Simulation summary

Calculations on Sr4TiGeO8 (Cmmm) with r2SCAN meta-GGA yield an E_f of -3.1 eV atom⁻¹.